Computed values

We ran PET-OMAD-S (machine-learned potential) on Ba$_{2}$ZrTiO$_{6}$ (P4/mmm, tetragonal) ([110] axis strained by -3%, remaining dimensions unchanged) and found that its E$_{strained}$ − E$_{unstrained}$ is 12.77 meV/atom and its stress along the uniaxial loading direction (positive for tension) is -10.62 GPa.

We ran Stillinger-Weber (force field) on CdHgSTe (R3m, rhombohedral) (remark: without LO-TO splitting) and found that its maximum zone-center phonon frequency (no LO-TO splitting) is 328 cm-1.

When Cu$_{5}$Co$_{3}$ (P$\bar{6}$m2, hexagonal) (4 GPa) is calculated with PBE, the electronic density of states near the Fermi level (within about 0.2 eV) is 1.128 states/eV per atom, the spin polarization near the Fermi level is -72.50 % and the maximum atom-resolved spin moment is 1.626 μ_B.

When Fe$_{2}$O$_{3}$ (R$\bar{3}$c, rhombohedral) ((10$\bar{1}$0) in-plane biaxial strain of +1.5%) is calculated with MACE-MPA-0 (machine-learned potential), the E$_{strained}$ − E$_{unstrained}$ is 4.058 meV/atom and the mean in-plane stress (negative in compression) is 4.051 GPa.

We ran LDA on TiNbV2N4 (P3m1) and found that its enthalpy of formation is -1.55 eV/atom.

When MnFePt$_{6}$ (P4/mmm, tetragonal) is calculated with optB86b-vdW, the electronic density of states near the Fermi level (within about 0.2 eV) is 0.886 states/eV per atom, the spin polarization near the Fermi level is -2.70 % and the maximum atom-resolved spin moment is 3.736 μ_B.

When GaAlNSb (P3m1, trigonal) is calculated with r²SCAN (remark: doubtful), the average Fermi velocity is 4.537 10⁵ m/s.

We ran PET-OMat-S (machine-learned potential) on Ti2C (Fd-3m) (+0.5% biaxial strain in the (001) plane) and found that its E$_{strained}$ − E$_{unstrained}$ is 0.261 meV/atom and its mean in-plane stress (negative in compression) is 0.648 GPa.

When GdW$_{4}$Si$_{2}$ (Pnnm, orthorhombic) is calculated with PBE+U, the V/N is 18.2 A^3/atom.

We ran Stillinger-Weber (force field) on Cd2Hg2S3Te (P3m1) (remark: without LO-TO splitting) and found that its maximum zone-center phonon frequency (no LO-TO splitting) is 357 cm-1.

We ran LDA on HgZnSTe (R3m) (at 4 GPa) and found that its lowest ω$_{opt}$(Γ) (< 0 if imaginary) is 29.45 cm-1.

We ran AM05 on rock salt AgBr ((111) in-plane biaxial strain of -0.5%) and found that its E$_{strained}$ − E$_{unstrained}$ is 0.043 meV/atom and its mean in-plane stress (negative in compression) is -0.077 GPa.